{"compound": "rock salt GaN with Mg on 16.7% of the cation sites and Ge on 16.7% of the cation sites", "system": "stress-free, one quasi-random Ga32Mg8Ge8N48 cell", "method": "r2SCAN+rVV10", "effective coordination number of Ga": 5.9, "mean bond length of Ga [Å]": 2.104, "effective coordination number of Ge": 5.9, "mean bond length of Ge [Å]": 2.031, "effective coordination number of Mg": 6.0, "mean bond length of Mg [Å]": 2.173}
{"compound": "layered hexagonal (held flat) GaN with Zn on 16.7% of the cation sites and Ge on 16.7% of the cation sites", "system": "stress-free, one quasi-random Ga32Zn8Ge8N48 cell", "method": "r2SCAN+rVV10", "effective coordination number of Ga": 3.5, "mean bond length of Ga [Å]": 1.938, "effective coordination number of Zn": 3.4, "mean bond length of Zn [Å]": 1.997, "effective coordination number of Ge": 3.9, "mean bond length of Ge [Å]": 1.902}